Relaxed structures from a DFT study of the reaction Al(N(CH3)2)3* → Al(N(CH3)2)2* + N(CH3)2* on Al-terminated RuAl(100) precovered with 11.2 F per nm²

They can include metastable forms and reference structures, such as a clean host or a free molecule. Learned potentials proposed many of the starting structures, and made any amorphous part.

A slab (Al72F18Ru54), relaxed in rev-vdW-DF2 with the first 72 atoms held:
144
Lattice="12.6974 0 0 0 12.6974 0 0 0 27.5" pbc="T T F"
Al 0 0 6
Al 4.233 0 6
Al 8.465 0 6
Al 2.116 2.116 6
Al 6.349 2.116 6
Al 10.581 2.116 6
Al 0 4.233 6
Al 4.233 4.233 6
Al 8.465 4.233 6
Al 2.116 6.349 6
Al 6.349 6.349 6
Al 10.581 6.349 6
Al 0 8.465 6
Al 4.233 8.465 6
Al 8.465 8.465 6
Al 2.116 10.581 6
Al 6.349 10.581 6
Al 10.581 10.581 6
Ru 2.116 0 7.496
Ru 6.349 0 7.496
Ru 10.581 0 7.496
Ru 0 2.116 7.496
Ru 4.233 2.116 7.496
Ru 8.465 2.116 7.496
Ru 2.116 4.233 7.496
Ru 6.349 4.233 7.496
Ru 10.581 4.233 7.496
Ru 0 6.349 7.496
Ru 4.233 6.349 7.496
Ru 8.465 6.349 7.496
Ru 2.116 8.465 7.496
Ru 6.349 8.465 7.496
Ru 10.581 8.465 7.496
Ru 0 10.581 7.496
Ru 4.233 10.581 7.496
Ru 8.465 10.581 7.496
Al 0 0 8.993
Al 4.233 0 8.993
Al 8.465 0 8.993
Al 2.116 2.116 8.993
Al 6.349 2.116 8.993
Al 10.581 2.116 8.993
Al 0 4.233 8.993
Al 4.233 4.233 8.993
Al 8.465 4.233 8.993
Al 2.116 6.349 8.993
Al 6.349 6.349 8.993
Al 10.581 6.349 8.993
Al 0 8.465 8.993
Al 4.233 8.465 8.993
Al 8.465 8.465 8.993
Al 2.116 10.581 8.993
Al 6.349 10.581 8.993
Al 10.581 10.581 8.993
Ru 2.116 0 10.489
Ru 6.349 0 10.489
Ru 10.581 0 10.489
Ru 0 2.116 10.489
Ru 4.233 2.116 10.489
Ru 8.465 2.116 10.489
Ru 2.116 4.233 10.489
Ru 6.349 4.233 10.489
Ru 10.581 4.233 10.489
Ru 0 6.349 10.489
Ru 4.233 6.349 10.489
Ru 8.465 6.349 10.489
Ru 2.116 8.465 10.489
Ru 6.349 8.465 10.489
Ru 10.581 8.465 10.489
Ru 0 10.581 10.489
Ru 4.233 10.581 10.489
Ru 8.465 10.581 10.489
Al 2.15 10.614 11.902
Al 12.686 12.683 11.926
Al 8.457 0.018 11.971
Al 2.092 2.12 12.002
Al 6.328 2.135 11.989
Al 10.563 2.085 11.959
Al 4.22 4.24 11.972
Al 12.695 4.197 11.979
Al 8.46 4.264 11.965
Al 10.549 6.311 11.97
Al 2.137 6.378 11.998
Al 6.335 6.363 11.975
Al 4.244 8.436 11.965
Al 0.002 8.458 11.95
Al 8.473 8.482 11.98
Al 10.633 10.549 11.99
Al 6.378 10.593 11.993
Al 4.215 12.694 11.987
Ru 12.653 6.338 13.427
Ru 10.63 12.637 13.446
Ru 6.348 0.014 13.508
Ru 12.606 2.03 13.515
Ru 4.204 2.105 13.501
Ru 8.467 2.19 13.457
Ru 10.572 4.136 13.502
Ru 2.077 4.248 13.518
Ru 6.363 4.295 13.503
Ru 8.428 6.373 13.484
Ru 10.603 8.437 13.466
Ru 6.368 8.469 13.496
Ru 2.094 8.633 13.483
Ru 4.226 10.522 13.46
Ru 0.141 10.558 13.505
Ru 8.56 10.609 13.497
Ru 1.988 12.654 13.491
Ru 4.264 6.383 13.55
Al 4.24 0.013 14.826
Al 8.453 0.044 14.825
Al 4.207 4.228 14.762
Al 2.076 6.404 14.821
Al 2.105 2.123 14.922
Al 6.317 2.126 14.927
Al 12.686 4.236 14.93
Al 10.559 6.301 14.883
Al 6.388 10.614 14.903
Al 8.432 4.284 15.098
Al 0.1 8.261 15.058
Al 4.259 8.457 15.089
Al 8.536 8.537 15.062
Al 10.332 2.05 15.333
Al 10.762 10.23 15.274
Al 12.575 12.599 15.319
Al 6.498 6.555 15.358
Al 2.423 10.786 15.39
F 1.244 7.223 16.236
F 9.227 0.761 16.277
F 11.781 1.364 16.255
F 9.472 3.364 16.345
F 7.285 5.147 16.311
F 3.198 9.392 16.346
F 9.427 9.57 16.333
F 11.268 11.624 16.277
F 3.615 11.975 16.327
F 5.114 7.362 16.357
F 7.643 7.663 16.357
F 12.013 9.177 16.352
F 1.092 11.604 16.372
F 2.044 1.88 16.584
F 6.378 2.215 16.608
F 12.63 4.225 16.602
F 10.426 6.442 16.555
F 6.373 10.514 16.585
